Formula, Symmetry, System, Theory, Result
Y2GaTe, C2/c, -, r²SCAN+SOC, electronic density of states near the Fermi level (within about 0.4 eV) 0.544 states/eV per atom
niobium molybdenum rhenium sulfide NbMo2ReS8, Pmm2, -, optB88-vdW, electronic density of states near the Fermi level (within about 0.4 eV) 0.394 states/eV per atom
Co7Pt, Fm-3m, "Pd substituting for Pt, 1 in 4", r²SCAN+rVV10, electronic density of states near the Fermi level (within about 0.4 eV) 0.849 states/eV per atom; near-E_F spin polarization -71.11 %; net spin magnetization integrated over the cell 54.35 μ_B; maximum local spin moment 1.996 μ_B
intermetallic Sr2MgAg, Fm-3m, "magnesium-site cadmium (Cd_Mg), substituted fraction x = 1/8", DFT-PBEsol, electronic density of states near the Fermi level (within about 0.4 eV) 0.783 states/eV per atom
intermetallic HfTaAg, P4/nmm, "tantalum-site molybdenum (Mo_Ta), substituted fraction x = 1/8", HSE12s, electronic density of states near the Fermi level (within about 0.4 eV) 0.681 states/eV per atom
SnIn2GeP4, Fmm2, "neutral phosphorus vacancy defect (Vac_P) (site 1 of 2), 32-atom supercell", DFT (r2SCAN), electronic density of states near the Fermi level (within about 0.4 eV) 0.139 states/eV per atom
ZrPtGa, P63/mmc, -, v2-sregTM, electronic density of states near the Fermi level (within about 0.4 eV) 0.599 states/eV per atom
yttrium zirconium nitride Y5ZrN6, C2/m, "nitrogen-site oxygen (O_N) (site 1 of 2), substituted fraction x = 1/18", DFT-PBEsol, electronic density of states near the Fermi level (within about 0.4 eV) 0.154 states/eV per atom
InGa4P2Sb3, R3m, "neutral gallium vacancy defect (Vac_Ga) (site 1 of 4), 30-atom supercell", hybrid DFT (HSE06), electronic density of states near the Fermi level (within about 0.4 eV) 0.217 states/eV per atom
scandium indium hafnium nitride ScIn2Hf4N7, C2/m, -, DFT-PBEsol, electronic density of states near the Fermi level (within about 0.4 eV) 0.173 states/eV per atom
Nb3Rh, Fm-3m, "neutral Rh vacancy, 32-atom cell", r²SCAN+SOC, electronic density of states near the Fermi level (within about 0.4 eV) 0.656 states/eV per atom
Ga5Al3N6P2, Cm, "B substituting for Al (site 3 of 3), 1 in 6", DFT-PBEsol, electronic density of states near the Fermi level (within about 0.4 eV) 0.042 states/eV per atom